{"compound": "hexagonal titanium niobium molybdenum sulfide TiNbMo2S8", "space_group": "P-6m2, No. 187", "system": "constrained to the ZrNbMo2S8 lattice", "method": "rev-vdW-DF2", "D(E) averaged from about 0.4 eV below to about 0.4 eV above E_F [states/eV per atom]": 0.351}
{"compound": "tetragonal barium strontium chloride BaSrCl4", "space_group": "P4/mmm, No. 123", "system": "(110) plane strained biaxially by +2.4%, remaining dimensions unchanged", "method": "TASK", "m_h* (harmonic average over directions) [m_e]": 1.292}
{"compound": "cubic Cs2NaCoC6N6", "space_group": "Fm-3m, No. 225", "method": "LDA", "m_h* (harmonic average over directions) [m_e]": 5.023}
{"compound": "trigonal HgInTeI", "space_group": "P3m1, No. 156", "system": "(0001) plane strained biaxially by -0.8%", "method": "HSE06+D3", "calculated direct band gap [eV]": 1.564, "m_h* (harmonic average over directions) [m_e]": 0.367, "energy relative to the unstrained structure [meV atom⁻¹]": 0.230, "average in-plane stress (tensile positive) [GPa]": -0.394}
{"compound": "rhombohedral InGa6P3As4", "space_group": "R3m, No. 160", "method": "PET-OMAD-S+D3(BJ) (machine-learned potential)", "C44 [GPa]": 32.42, "Poisson's ratio ν_H in the Hill approximation": 0.283, "Vickers hardness predicted by an empirical model [GPa]": 5.656, "v_L (polycrystal) [km/s]": 4.942, "aggregate shear-wave velocity V_S [km/s]": 2.718, "Debye temperature Θ_D from the average sound velocity [K]": 323.6}
{"compound": "tetragonal intermetallic Ti4ZnRh", "space_group": "P4/nmm, No. 129", "method": "PET-MAD-S 1.6 (machine-learned potential)", "volume [Å³ per atom]": 16}
{"compound": "tetragonal plutonium iridium silicide PuIr2Si2", "space_group": "P4/nmm, No. 129", "system": "uniaxial [110] strain of +2.25%, laterally clamped", "method": "PBEsol", "remark": "not the ground state", "net magnetic moment μ [μ_B/atom]": 1.0}
{"compound": "tetragonal intermetallic Ni9InSn2", "space_group": "P4/mmm, No. 123", "method": "PET-OMat-S (machine-learned potential)", "incompressibility [GPa]": 163}